Calculated properties

## WTiSi2 (P4mm), on the lattice of WMoSi2
DFT (r2SCAN) results
mean distance to the closest neighbouring atom: 2.605 Å
mean Ti-site bond distance (CN = 14): 2.833 Å

## Ga2AlPSb2 (I-4m2), on the lattice of Ga2AlAsSb2
DFT (PBEsol) results
mean distance to the closest neighbouring atom: 2.734 Å
mean P-site bond distance (CN = 6): 2.787 Å

## cubic HfAuLi2 (F-43m), in the HfAuZn2 lattice
DFT (r2SCAN) results
mean distance to the closest neighbouring atom: 2.785 Å
mean Li-site bond distance (CN = 8): 2.785 Å

## monoclinic BAl2N3 (Cc), +2% (100) biaxial strain, out-of-plane dimension fixed
DFT (r2SCAN) results
mean distance to the closest neighbouring atom: 1.702 Å
shortest center-to-vertex distance in the N coordination polyhedron: 1.594 Å
distance from N to its farthest first-shell neighbor: 1.919 Å

## hexagonal YNi3Au2 (P6/mmm), in the YNi3Cu2 lattice
DFT (r2SCAN) results
mean distance to the closest neighbouring atom: 2.489 Å
mean Au-site bond distance (CN = 6): 2.420 Å

## rhombohedral Ba2ScBiO6 (R-3), +2% (0001) biaxial strain, out-of-plane dimension fixed
DFT (PBEsol) results
mean distance to the closest neighbouring atom: 2.263 Å
shortest center-to-vertex distance in the Bi coordination polyhedron: 2.124 Å
distance from Bi to its farthest first-shell neighbor: 2.124 Å

## hexagonal CdS (cadmium sulphide) (P63mc)
DFT (r2SCAN) results
mean distance to the closest neighbouring atom: 2.545 Å
a: 4.158 Å
lattice constant c: 27.13 Å
mean Cd-site bond distance (CN = 4): 2.545 Å

## monoclinic PbSi5 (C2/m), +2.4% (001) biaxial strain, out-of-plane dimension fixed
DFT (r2SCAN) results
mean distance to the closest neighbouring atom: 2.424 Å
shortest center-to-vertex distance in the Pb coordination polyhedron: 2.657 Å
distance from Pb to its farthest first-shell neighbor: 2.697 Å

## tetragonal Sc2Zr2FeRuCo2 (I4mm), +2.4% (001) biaxial strain, out-of-plane dimension fixed
DFT (r2SCAN) results
mean distance to the closest neighbouring atom: 2.766 Å
shortest center-to-vertex distance in the Sc coordination polyhedron: 2.797 Å
distance from Sc to its farthest first-shell neighbor: 3.252 Å

## cubic Cs2KCuF6 (Fm-3m), -2.4% (111) biaxial strain, out-of-plane dimension fixed
hybrid DFT (HSE06) results
mean distance to the closest neighbouring atom: 2.205 Å
shortest center-to-vertex distance in the Cs coordination polyhedron: 3.133 Å
distance from Cs to its farthest first-shell neighbor: 3.206 Å

## monoclinic Cu2Ga2Se3Te (C2), sheared by +2.4% between the [100] and [010] axes
hybrid DFT (HSE06) results
mean distance to the closest neighbouring atom: 2.453 Å
shortest center-to-vertex distance in the Ga coordination polyhedron: 2.428 Å
distance from Ga to its farthest first-shell neighbor: 2.606 Å

## HgZnSSe (R3m), -1.5% biaxial strain in the (0001) plane, other dimensions held
DFT (r2SCAN) results
mean distance to the closest neighbouring atom: 2.446 Å
shortest center-to-vertex distance in the Hg coordination polyhedron: 2.484 Å
distance from Hg to its farthest first-shell neighbor: 2.612 Å